[r2SCAN] SrPb2Te3 (P-3m1): bulk modulus = 40 GPa
[PBEsol] BiOF (R-3m): bulk modulus = 82 GPa
[PET-OMAD-S (machine-learned potential)] TaW5Mo4 (P4/mmm): bulk modulus = 270 GPa
[PET-MAD-S 1.6 (machine-learned potential)] MgCdZn2Te4 (Amm2): bulk modulus = 42 GPa
[SevenNet-0 (machine-learned potential)] Pb2MgSi2O7 (P-421m): bulk modulus = 65 GPa
[SevenNet-0 (machine-learned potential)] Sc2FeAg (P4/mmm): bulk modulus = 68 GPa
[SevenNet-l3i5 (machine-learned potential)] Be2CuScTe4 (I-42m): bulk modulus = 46 GPa
[PET-OMat-S (machine-learned potential)] TiNb2C2 (P4/mbm): bulk modulus = 236 GPa
[MACE-MPA-0 (machine-learned potential)] Ba7AlBi2O2 (I4/mmm): bulk modulus = 32 GPa
[MACE-MPA-0 (machine-learned potential)] Ti4InP3 (P63/mmc): bulk modulus = 110 GPa
[PET-OMat-S (machine-learned potential)] CaCuP (Amm2): bulk modulus = 73 GPa
[r2SCAN] Rb2CdPb (Cmcm), on the lattice of Cs2CdPb: bulk modulus = 7 GPa
[EAM (force field)] Ta3W2Mo (Cmmm): bulk modulus = 233 GPa
[PBEsol] ZnAl2O4 (P-42m), on the lattice of CdAl2O4: bulk modulus = 77 GPa [expt.: unstrained ZnAl2O4 (Fd-3m): bulk modulus 201.7 GPa]
[PBEsol] KLiTlAs (R3m), fixed KLiTlSb cell: bulk modulus = 10 GPa
[HISS] Mo3Hg (Pm-3n): bulk modulus = 259 GPa